DFT results

gaseous Mo(EtCp)2H2, name: bis(ethylcyclopentadienyl)dihydridomolybdenum by ωB97M-V//ωB97X-D3(BJ) (remark: not checked against measurements) -> vertical ionisation energy (VIE) 6.13 eV, adiabatic ionisation energy 5.95 eV
zinc blende AlN with Zn on 8.33% of the cation sites and V on 4.17% of the cation sites, stress-free, one quasi-random Al42Zn4V2N48 cell by HSE06 on r²SCAN+rVV10 geometries (remark: not checked against measurements) -> VBO vs. wurtzite phase, anion-site alignment 0.97 eV, lowest unoccupied level relative to that of the wurtzite phase, aligned at the anions -0.31 eV
amorphous Ga2O3, Ga atom (bonded to 5 O; 3.86 Å from the defect) at an O vacancy holding one H (charge -1; as H on metal; the missing O was bonded to 4 Ga; nearest metals Ga at 1.2 Å, Ga at 1.5 Å, Ga at 3.2 Å, Ga at 3.4 Å and Ga at 3.4 Å) by HSE06 on r²SCAN geometries (remark: such values missed their lab check; a learned potential made the glass; metals trap two of the electrons, and in HSE06 such forms are almost never as stable as charge +1) -> ⁷¹Ga NMR quadrupolar coupling parameter C_Q 14.9 MHz
Langmuir–Hinshelwood step AlH3F* + RuOF3* → RuHOF3* + AlH2F* on Ru(0001) by harmonic transition-state theory on r²SCAN+rVV10//rev-vdW-DF2 (remark: the same calculation in rev-vdW-DF2 missed its lab check on barriers; the path may rise further; only an estimate, as no saddle converged) -> lg(k_f/s⁻¹) at 200 °C, site-normalised, unit coverages 2.0, lg(k_f/s⁻¹) at 300 °C, site-normalised, unit coverages 3.9, lg(k_f/s⁻¹) at 400 °C, site-normalised, unit coverages 5.2, log10 of the site-normalized backward rate constant in s⁻¹ at unit coverages, 300 °C 8.9
gas-phase dissociation GeMe(vinyl)⁺ → Ge(vinyl) + CH3⁺ by ωB97M-V//ωB97X-D3(BJ) (remark: not checked against measurements) -> dissociation energy at 0 K 4.68 eV
amorphous InGaZnO4, In atom (neighbours O at 2.12, 2.18, 2.21, 2.25, 2.33 and 2.48 Å; nearest metal Zn at 3.14 Å; 4.6 Å from the defect) at an O vacancy (charge +1; the missing O was bonded to 3 In and 1 Zn; nearest metals In at 2.1 Å, In at 2.3 Å, In at 2.4 Å, Zn at 2.4 Å and Zn at 3.0 Å) by HSE06 on r²SCAN geometries (remark: not checked against measurements; a learned potential made the glass; it may ionize in a larger cell; this method's Ga and In couplings were 30 to 70% too small in two measured radicals; the isotropic part lacks core polarization; this form is never the stable one in HSE06) -> isotropic hyperfine constant A_iso of ¹¹⁵In 265 MHz, ¹¹⁵In HFCC (smallest-magnitude principal component) 260 MHz, ¹¹⁵In A-tensor principal value (middle by absolute value) 261 MHz, ¹¹⁵In HFCC (largest-magnitude principal component) 274 MHz
SiO2 on Si(001) (model 2), Si atom (bonded to 1 H at 1.58 Å, 1 O at 1.63 Å and 2 Si at 2.34 to 2.37 Å; bonded to the added H; 2.4 Å into the Si from the interface) at interstitial H (charge +1; 1.9 Å into the Si from the interface) in a stack by r²SCAN ΔSCF on HSE06 geometries (remark: atoms' shifts narrowly missed their lab check; one small model of the interface; the frozen core made Si's shifts 12% too large in test molecules) -> ΔE_B(Si 2p) relative to the same atom in the defect-free system 1.09 eV
β-Si3N4(0001) (NH2: 6.0 nm⁻², NH: 6.0 nm⁻²), band of the scissor of NH2 bonded to Hf and Si (the higher in wavenumber of 2 such; one mode per cell) at the reacting site after the step N-H* + Hf(OMe)4 → N-Hf(OMe)3* + MeOH, cell covering 1.5 square nanometres by r²SCAN+rVV10 (remark: not checked against measurements; the product may have lower forms) -> absolute IR intensity A per cell (E-field perpendicular to the surface) 18 km/mol
manganese–gallium neutral-atom pair in isolation, different orbitals for different spins, lowest state found by scalar-relativistic LDA (remark: unlike r2SCAN's) -> net number of unpaired spins at a separation of 1.1 Å 0.00
a-SiO2 surface, OH coverage 4.1 nm⁻², etch step (*O)3Si(OH) + HF(g) + H2O(g) → (*O)2SiF(OH) + *OH + H2O(g) (HF breaking the Si-O back bond, with H2O as the proton's relay), initial d(Si–O) = 1.59, 1.61, 1.64, 1.65 Å at one Si site, 1.45 nm² supercell by transition-state theory on r²SCAN+rVV10 (remark: this method missed its lab check on barriers; one patch of a glass that a learned potential made; one site of one small amorphous model; the surface is metastable, as it has a lower form) -> log10(k/s⁻¹) from the adsorbed state at 25 °C -4.0, log10(k/s⁻¹) from the adsorbed state at 250 °C 2.4, log10(k/s⁻¹) from the adsorbed state at 600 °C 5.9
Gd-doped, O-deficient tetragonal Hf0.5Zr0.5O2 (P42/nmc) with Gd on 6.25% of cation sites and compensating vacancies on 1.56% of O sites, epitaxially strained to the (111) plane of the polar phase at +1% biaxial strain, in its own lowest-energy orientation, single Hf15Zr15Gd2O63 SQS by DFT-PBEsol (remark: the same calculation in r2SCAN+rVV10 missed its lab check; the tetragonal cell is distorted, and is tetragonal only on average) -> relative energy with respect to the ferroelectric Pca2_1 film 19.1 meV per formula unit
bixbyite In2O3 (Ia-3), (O(i) + H(i)) complex, charge 0, spin 1/2, about C1 symmetry, nucleus: In with 6 O at 2.17 to 2.24 Å, 2.64 Å from the atom with the most spin by PBEsol on HSE06 geometries (remark: this charge is never the stable one) -> indium-115 quadrupole coupling constant eQV_zz/h 153 MHz, ∫(ρ↑ − ρ↓) dV over the atom's Voronoi cell -0.004 electrons
the reaction NiCp(NO)* → Ni(cyclo[CCHCHCHCH])(NO)* + H* on Al/Ni-terminated NiAl(110) by RPBE//rev-vdW-DF2 -> activation energy from the adsorbed reactant 1.88 eV, transition-state energy relative to the gas-phase reactant 1.30 eV
MgO, (V(Mg) + B(Mg)) complex, global-minimum configuration found for each charge state by HSEsol (remark: not checked against measurements) -> defect relaxation volume in charge state +1 at E_F = E_VBM 4.8 Å3, relaxation volume at charge +1, Fermi level at the bottom of the conduction band 15.0 Å3, minimum dE_f/dε over defect orientations for biaxial tensile strain in the (001) plane, q = +1, E_F at the VBM -107 meV/%, upper bound over defect orientations of the formation energy change per unit tensile biaxial strain in the (001) plane, charge +1, Fermi level at VBM -25 meV/%, strain sensitivity of the defect formation energy under [110] uniaxial tensile stress, signed minimum over orientations (q = +1, Fermi level at VBM) -85 meV/%, upper limit over orientations of the formation energy vs. tensile strain slope, uniaxial stress along [110], charge +1, Fermi energy at the valence band edge 17 meV/%
interstitially incorporated Ga in amorphous Ta4N5, largest interstitial voids as initial sites, relaxed, arithmetic mean over sites by DFT (r2SCAN) (remark: a learned potential made the glass) -> electrons lost by Ga at its resting site (Bader analysis) 0.43 e, volume assigned to gallium at rest by Bader partitioning of the charge density 14.4 Å3, magnetic moment of Ga at rest 0.0 Bohr magnetons, relaxed NN distance around Ga 2.13 angstrom
the (30-31)[1-210] symmetric tilt grain boundary in hcp Re by PBEsol + Landauer transport (remark: the same calculation in r2SCAN missed its lab check; may depend on the cell's size) -> ASR (area-specific resistance) 1.03 fΩ m², mean electron reflectivity 54.4 %, Landauer conductance divided by cross-sectional area 0.5287 ×10¹⁵ S/m²
Y-substituted InGaZnO4 (R3m, 25% of the Zn sublattice, 3.1×10²¹ cm⁻³), Ga/Zn layer-ordered crystal, periodic neutral dopants, pristine r2SCAN cell, no SOC by DFT (r2SCAN) (remark: not checked against measurements) -> Fermi energy measured from the bottom of the conduction band in the dopant-free host with as many added electrons and a uniform neutralizing background 1.997 eV
Si, (N(i) + Ge(Si)) complex, charge 0, spin 1/2, about Cs symmetry, nucleus: Si with 1 N at 1.77 Å and 4 Si at 2.33 to 2.66 Å, 2.66 Å from the atom with the most spin by DD-PBE0 on HSE06 geometries (remark: rough, as it's sensitive to the k-mesh; the isotropic part lacks core polarization) -> ²⁹Si Fermi contact term -21.0 MHz, ²⁹Si anisotropic hyperfine parameter b (with A∥ = a + 2b) -1.49 MHz
clean molybdenum (110) surface, reaction [C4H9S]* + Mo(C6H6)2 → [C4H9S]Mo(C6H6)* + C6H6 at a full inhibitor layer of butanethiol (bound by BuSH → C4H9S* + ½ H2; 5.9 per nm²), in-plane cell area 1.54 nm², pressure of the gas 10 Pa by transition-state theory on rev-vdW-DF2//r²SCAN+rVV10 (remark: not checked against measurements; a structure isn't fully relaxed; from a constrained structure, not a true saddle; the final products' energy is unknown; with estimated vibrations) -> lg(r_net / s⁻¹) per site, competing pathways excluded, T = 150 °C -79.1, lg(r_net / s⁻¹) per site, competing pathways excluded, T = 250 °C -64.1, lg(r_net / s⁻¹) per site, competing pathways excluded, T = 350 °C -53.9
one Cl2 molecule on free-standing monolayer h-BN with a four-atom hole (one N and its three neighbours) whose 6 rim atoms are replaced by O, in its well within the opening by HSE06-D3(BJ) on r²SCAN+rVV10 geometries -> theoretical Γ-point band gap (68-atom sheet supercell) 4.44 eV
(441)/(-2-25) asymmetric tilt boundary with a Σ11 misorientation about [1-10] in face-centred cubic Cu by RPBE (remark: the same calculation in r2SCAN missed its lab check; a lower structure may exist; may depend on the cell's size) -> γ_GB 0.598 J/m2
Ir(111) with one fcc-bound O atom per four top-layer Ir atoms (2×2 periodicity), O atom (in OH; bonded to H, and to 2 Ir of the surface; donating an H bond to O) of reacted H2O2 (split into 2 × OH (on Ir)), surface coverage 0.98 nm⁻² by r²SCAN ΔSCF on r²SCAN+rVV10 geometries (remark: other products may be lower) -> O 1s core-electron binding energy (CEBE) from E_F on a scale anchored to one measured line 530.10 eV
first transition state (TS1) in the aqueous reaction of H2O with GaCl2(H2O)-AsH2 (GaAs model cluster, Ga-As bond cleavage), 3 further explicit waters, in pure water, hydrolysis; at this point: H transfer by ωB97M-V/SMD//B3LYP-D4 -> Wiberg bond index of the Ga–As bond to the leaving group 0.82, IAO charge on the central Ga atom 0.82 e, leaving As atom charge (IAO) 0.18 e
the reaction CH3CH(CH3)NCCHNC(C)CH3* → CH3CH(CH3)NCCHN* + CH3CC* on Al/Co-terminated CoAl(110) by rev-vdW-DF2 (remark: not checked against measurements) -> reaction energy for separately adsorbed reactants and products 0.05 eV